According to r2SCAN, Ba4GeO (C2/c, No. 15) has a closest Ba–O contact distance of 2.50 angstrom and a closest Ba–Ge contact distance of 3.31 angstrom.
According to r2SCAN+rVV10, WTcTe4 (P1, No. 1) has a closest W–Te contact distance of 2.62 angstrom and a closest Tc–Te contact distance of 2.64 angstrom.
According to r2SCAN+rVV10, BaAg2AsS4 (I222, No. 23) has a closest As–S contact distance of 2.32 angstrom, a closest Ag–S contact distance of 2.47 angstrom and a closest Ba–S contact distance of 3.27 angstrom.
According to r2SCAN, Ca3Ni6Si2 (Im-3m, No. 229) has a closest Ni–Si contact distance of 2.37 angstrom and a closest Ca–Ni contact distance of 2.84 angstrom.
According to r2SCAN, CsKBiF6 (P-31c, No. 163) has a closest Bi–F contact distance of 2.14 angstrom, a closest K–F contact distance of 2.66 angstrom and a closest Cs–F contact distance of 3.03 angstrom.
At the r2SCAN level, BaSr3Ca3 (R-3, No. 148) shows a shortest Ca–Ca distance of 4.07 angstrom, a closest Sr–Ca contact distance of 4.11 angstrom and a closest Ba–Ca contact distance of 4.13 angstrom.
At the r2SCAN level, Y3GeN (Cmcm) shows a closest Y–N contact distance of 2.43 angstrom and a closest Y–Ge contact distance of 2.97 angstrom.
At the r2SCAN+rVV10 level, Y3InSe (Pnma, No. 62) shows a closest Y–Se contact distance of 2.76 angstrom and a closest Y–In contact distance of 3.21 angstrom.
At the r2SCAN level, Ba6Ge2N (P21/c, No. 14) shows a closest Ba–N contact distance of 2.71 angstrom and a closest Ba–Ge contact distance of 3.32 angstrom.
According to r2SCAN+rVV10, K3O (R-3, No. 148) has a closest K–O contact distance of 2.61 angstrom.
According to r2SCAN, Rh2NiSn (Fm-3m, No. 225) has a closest Rh–Ni contact distance of 2.66 angstrom and a closest Rh–Sn contact distance of 2.66 angstrom.
At the r2SCAN level, SrLaZn3 (Cmcm, No. 63) shows a shortest Zn–Zn distance of 2.61 angstrom, a closest La–Zn contact distance of 3.16 angstrom and a closest Sr–Zn contact distance of 3.33 angstrom.
At the r2SCAN level, CrNi5 (Amm2, No. 38) shows a shortest Ni–Ni distance of 2.45 angstrom and a shortest Cr–Cr distance of 2.47 angstrom.
At the r2SCAN+rVV10 level, La6PtCl11 (C2/m, No. 12) shows a closest La–Pt contact distance of 2.71 angstrom and a closest La–Cl contact distance of 2.86 angstrom.
At the r2SCAN+U level, KPbFeOF6 (P21/m, No. 11) shows a shortest O–O distance of 1.21 angstrom, a closest Fe–F contact distance of 1.88 angstrom, a closest Pb–F contact distance of 2.42 angstrom and a closest K–F contact distance of 2.77 angstrom.
According to r2SCAN+rVV10, Ba2RhZn (P63/mmc, No. 194) has a closest Rh–Zn contact distance of 2.55 angstrom.